{"compound": "Pbam Bi2Al4O9(010) on F-43m GaP(110)", "method": "r2SCAN+rVV10", "work of separation [J m-2]": 0.50, "minimum interfacial distance [Å]": 1.91, "interfacial dipole [eV]": -1.32}
{"compound": "Pm-3m PrCd(100) on I-42m Cu2HgGeS4(001)", "method": "r2SCAN+rVV10", "remark": "this method failed a lab check: work of separation", "work of separation [J m-2]": 3.89}
{"compound": "tetragonal MnIr(101)/rhombohedral MgCN2(01-12)", "method": "r2SCAN+rVV10", "remark": "this method failed a lab check: work of separation", "work of separation [J m-2]": 0.81}
{"compound": "hexagonal V2GaC(0001)/cubic NaH(100)", "method": "r2SCAN+rVV10", "remark": "this method failed a lab check: work of separation", "work of separation [J m-2]": 1.01}
{"compound": "orthorhombic Sc2Te3(001)/cubic Rb2TeCl6(110)", "method": "r2SCAN+rVV10", "work of separation [J m-2]": 0.57, "minimum interfacial distance [Å]": 2.40, "interfacial dipole [eV]": 0.84}
{"compound": "orthorhombic PtGe(011)/tetragonal SnO2(101)", "method": "r2SCAN+rVV10", "remark": "this method failed a lab check: work of separation", "work of separation [J m-2]": 1.27}
{"compound": "Ag(001) on LaAlO3(11−20) (rhombohedral perovskite structure)", "method": "r2SCAN+rVV10", "remark": "this method failed a lab check: a work of adhesion's change between two substrates", "work of separation [J m-2]": 0.86, "W_adh (upper limit 2 × metal surface energy) [J m-2]": 0.86, "contact angle (CA) [degrees]": 110}
{"compound": "hexagonal TaSi2(10-11)/tetragonal CdZnTe2(100) [zincblende (110)]", "method": "r2SCAN+rVV10", "remark": "this method failed a lab check: work of separation", "work of separation [J m-2]": 1.00}
{"compound": "tetragonal Pd4S(110)/rhombohedral Ni3Se2(10-11)", "method": "r2SCAN+rVV10", "work of separation [J m-2]": 2.03, "minimum interfacial distance [Å]": 2.40, "contact potential difference [eV]": 0.05}
{"compound": "Pm-3m TiRu(111) on Fm-3m Ni(111)", "method": "r2SCAN+rVV10", "work of separation [J m-2]": 4.30, "minimum interfacial distance [Å]": 2.46, "contact potential difference [eV]": -0.76}
{"compound": "Fm-3m KI(110) on I-42d CuGaSe2(101)", "method": "r2SCAN+rVV10", "work of separation [J m-2]": 0.37, "minimum interfacial distance [Å]": 2.72, "interfacial dipole [eV]": -1.46}
{"compound": "cubic AgI(110)/tetragonal CuInTe2(110)", "method": "r2SCAN+rVV10", "work of separation [J m-2]": 0.58, "minimum distance across the interface [Å]": 2.67, "interfacial dipole [eV]": 0.31}
{"compound": "cubic Au(111)/hexagonal BaAl2O4(0001)", "method": "r2SCAN+rVV10", "remark": "this method failed a lab check: work of separation", "work of separation [J m-2]": 1.00}
{"compound": "Pb(001)/Mo2C(110) interface", "method": "r2SCAN+rVV10", "work of separation [J m-2]": 2.15, "W_adh (upper limit 2 × metal surface energy) [J m-2]": 0.93, "contact angle (CA) [degrees]": 0, "equilibrium interfacial distance d0 [Å]": 1.78}
{"compound": "cubic La(111)/hexagonal AlN(10-10)", "method": "r2SCAN+rVV10", "remark": "this method failed a lab check: work of separation", "work of separation [J m-2]": 2.51}
{"compound": "orthorhombic PbO(100)/cubic BaS(100)", "method": "r2SCAN+rVV10", "work of separation [J m-2]": 0.31, "minimum interfacial distance [Å]": 3.69, "interfacial dipole [eV]": 0.37}